Crystal & Symmetry & System & Theory & Result \\
\hline
Zr2Zn3Al3 & Pmmm & neutral Zn-on-Zr antisite, 32-atom cell & PBEsol & density of states within about 0.4 eV of the Fermi level 0.342 states/eV per atom \\
CaFeNiSi$_{2}$(100) slab & #119 & t$_{film}$ = 7.7 Å & HSE06 & net magnetic moment 0.5 μB/atom \\